Computed values

Calculations on fluorite-type CoSi2 (Fm-3m) with BEEF-vdW yield a D(E) averaged from about 0.4 eV below to about 0.4 eV above E$_F$ of 0.397 states/eV per atom. With BEEF-vdW, we obtain for Ti3Fe2Al (P4/mmm) a D(E) averaged from about 0.4 eV below to about 0.4 eV above E$_F$ of 0.854 states/eV per atom.